DFT results

Calculations on a (111)-oriented SrTiO3/SrSnO3 perovskite superlattice ((m, n) = (3, 1) cation planes, stress σ = 0, SG C2/m, pc axes a ≤ b ≤ c) with PBEsol on r2SCAN+rVV10 geometries (remark: not checked against measurements) yield an average Born effective charge of Sn along the a axis of 5.19 e, an average Born effective charge of Sn along the b axis of 5.20 e, a mean Born effective charge Z*cc of Sn of 5.20 e, an average Born effective charge of O along the a axis of -2.96 e, an average Born effective charge of O along the b axis of -2.96 e and a mean Born effective charge Z*cc of O of -2.96 e. Calculations on perovskite-phase BaTiO3 with Sn occupying 1 of the Ti sites in 8 formula units (R3m, stress-free, axes apc ≤ bpc ≤ cpc) with PBEsol on r2SCAN+rVV10 geometries (remark: not checked against measurements) yield an average Born effective charge of Sn along the a axis of 5.21 e, an average Born effective charge of Sn along the b axis of 5.21 e, a mean Born effective charge Z*cc of Sn of 5.21 e, an average Born effective charge of O along the a axis of -2.91 e, an average Born effective charge of O along the b axis of -2.91 e and a mean Born effective charge Z*cc of O of -2.91 e. With PBEsol on r2SCAN+rVV10 geometries, we obtain for perovskite-phase CaTiO3 with Sn occupying 4 of the Ti sites in 8 formula units (stress-free P1 structure, one SQS configuration, axes of the pseudocubic cell with a ≤ b ≤ c) (remark: not checked against measurements) an average Born effective charge of Sn along the a axis of 4.51 e, an average Born effective charge of Sn along the b axis of 4.60 e, a mean Born effective charge Z*cc of Sn of 4.62 e, an average Born effective charge of O along the a axis of -2.57 e, an average Born effective charge of O along the b axis of -2.56 e and a mean Born effective charge Z*cc of O of -2.56 e. Calculations on perovskite-phase CaTiO3 with Sn occupying 1 of the Ti sites in 8 formula units (stress-free, space group P1, pseudocubic axes a ≤ b ≤ c) with PBEsol on r2SCAN+rVV10 geometries (remark: not checked against measurements) yield an average Born effective charge of Sn along the a axis of 4.95 e, an average Born effective charge of Sn along the b axis of 4.94 e, a mean Born effective charge Z*cc of Sn of 5.02 e, an average Born effective charge of O along the a axis of -2.97 e, an average Born effective charge of O along the b axis of -2.97 e and a mean Born effective charge Z*cc of O of -2.95 e.